When NiMnSe2O8 (10-12) (space group P-3m1) (O termination above 2 O, from the bulk band edges) is calculated with r²SCAN+U, the electron affinity χ is 5.12 eV.
We ran DFT (r2SCAN) on the (0001) surface of hexagonal InGaO3 (space group P63/mmc) (ending in half a plane of GaO over O, from the bulk band edges) and found that its electron affinity χ is 4.99 eV.
When the (001) surface of LaBiOS2 (space group P4/nmm) (ending in S over Bi, from the bulk band edges) is calculated with hybrid DFT (HSE06), the electron affinity χ is 4.18 eV.
When Sn2CdBeP4 (1 2 1) (space group I-4) (a half layer of P termination above Sn, from the bulk band edges) is calculated with DFT (r2SCAN), the electron affinity χ is 4.11 eV.
When GaZn2CuTe4 (1 1 0) (space group I-42m) (Zn2Te2 termination above CuGaTe2, from the bulk band edges) is calculated with hybrid DFT (HSE06), the electron affinity χ is 3.62 eV.
When CdMgSe2 (10-14) (space group R3m) (a half layer of MgCd termination above 2 Se, from the bulk band edges) is calculated with r²SCAN+rVV10, the electron affinity χ is 4.65 eV.
We ran r²SCAN+rVV10 on Ba2OTe (1 0 1) (space group P4/nmm) (Te termination above Ba, from the bulk band edges) and found that its electron affinity χ is 2.77 eV.
When Na3As-type Na3P (10-10) (a half layer of Na termination above Na2P, from the bulk band edges) is calculated with hybrid DFT (HSE06), the electron affinity χ is 1.83 eV.
We ran DFT (r2SCAN) on Co2Sr5N4 (1 1 0) (space group P4/ncc) (a half layer of Sr termination above CoN2, from the bulk band edges) and found that its electron affinity χ is 2.56 eV.
When HfSe3 (0 1 0) (space group Cmcm) (2 Se termination above Hf, from the bulk band edges) is calculated with r²SCAN+rVV10, the electron affinity χ is 5.10 eV.
When ZrCu2Sr2S5 (0 1 0) (space group C2/m) (ZrCu2Sr2S5 termination above ZrCu2Sr2S5, from the bulk band edges) is calculated with hybrid DFT (HSE06), the electron affinity χ is 3.76 eV.
When Cr5AlSe8 (3 1 1) (space group F-43m) (Cr (out of 3 Cr) termination above 2 Se (out of 3 Se) and Cr, from the bulk band edges) is calculated with hybrid DFT (HSE06), the electron affinity χ is 3.87 eV.
When the (111) surface of YCu2O4 (space group C2/c) (ending in O over O and YO, from the bulk band edges) is calculated with hybrid DFT (HSE06), the electron affinity χ is 4.43 eV.
We ran r²SCAN+rVV10 on WBaS4 (0 0 1) (space group P21/c) (S termination above S and S, from the bulk band edges) and found that its electron affinity χ is 4.47 eV.
When the (001) surface of ZnSnSbAs (space group Cc) (ending in half a plane of SbAs over ZnSn, from the bulk band edges) is calculated with r²SCAN+rVV10, the electron affinity χ is 4.56 eV.
When Zn3MgS4 (0 0 1) (space group Pm) (ZnS termination above ZnS and MgS, from the bulk band edges) is calculated with DFT (r2SCAN), the electron affinity χ is 3.51 eV.
We ran hybrid DFT (HSE06) on the (11-20) surface of Ge3N4 (space group P31c) (ending in half a plane of N over Ge, from the bulk band edges) and found that its electron affinity χ is 4.50 eV.
We ran r²SCAN+rVV10 on luzonite-type Ga3InAs4 (1 0 0) (a half layer of Ga termination above 2 As, from the bulk band edges) and found that its electron affinity χ is 4.26 eV.
We ran DFT (r2SCAN) on the (100) surface of Ba2ZnGe2O7 (space group P-421m) (ending in O over Ba, from the bulk band edges) and found that its electron affinity χ is 2.88 eV.
We ran DFT (r2SCAN) on the (010) surface of Sr3Ge2B6O16 (space group P-1) (ending in Sr over O, from the bulk band edges) and found that its electron affinity χ is 0.56 eV.
We ran hybrid DFT (HSE06) on BiCa2O4 (1 1 1) (space group Fd-3m) (1.5 O (out of 4 O) termination above Bi, from the bulk band edges) and found that its electron affinity χ is 3.98 eV.
We ran hybrid DFT (HSE06) on Rb2SiF6 (3 3 1) (space group Fm-3m) (2 F termination above Rb, from the bulk band edges) and found that its electron affinity χ is 0.29 eV.
When the (001) surface of BaCoF5 (space group P212121) (ending in 2 F over BaF, from the bulk band edges) is calculated with r²SCAN+U, the electron affinity χ is 4.66 eV.
We ran DFT (r2SCAN) on the (11-20) surface of SrBiO3 (space group R3) (ending in 2 O over O, from the bulk band edges) and found that its electron affinity χ is 3.35 eV.